Calculations on TeSe [P2] with PET-OMAD-S+D3(BJ) (machine-learned potential) (remark: doubtful: it relaxed to a cell whose proportions differ from the given one's by over 8%) yield a volume of 26.1 Å³/atom.

With PBEsol, we obtain for the (110) surface of Heusler AlFe$_{2}$V (6.0 Å thin film) (remark: doubtful) a mean distance to the nearest neighbour of 2.376 Å, a distance between the film's outermost nuclei of 4.408 Å and a shortest distance between two atoms of 2.350 Å.

Calculations on SnGeSi$_{2}$O$_{8}$ [P1] with PBE yield an electron effective mass of 0.79 m_e.

Calculations on Ti-site Bi in TaTiCN [R3m] (1-in-13 replacement) with optB86b-vdW yield a density of states within about 0.4 eV of the Fermi level of 0.332 states/eV per atom.

Calculations on AlIn$_{2}$Cu$_{3}$O$_{6}$ [C2/m] with PBEsol (remark: doubtful) yield a hole mass (harmonic mean over directions) of 3.545 m_e.

With LAK, we obtain for neutral O at an interstitial site in aluminum nitride (36-atom supercell, N-rich conditions) (remark: doubtful: it includes the strain energy of another functional's geometry) a formation energy of 1.42 eV.

With PBEsol, we obtain for Ti$_{4}$CN$_{3}$ [P4/mmm] an elastic constant C33 of 625.0 GPa, an elastic constant C44 of 184.3 GPa, a Poisson's ratio (Hill average) of 0.212, a longitudinal speed of sound in a polycrystal of 10.26 km/s, a transverse speed of sound in a polycrystal of 6.202 km/s and an elastic Debye temperature of 965.5 K.

Calculations on the (100) surface of NiTiGe$_{2}$ [Pmn2$_{1}$] (3.9 Å thin film) with PBEsol yield a surface energy of 1.27 J/m2.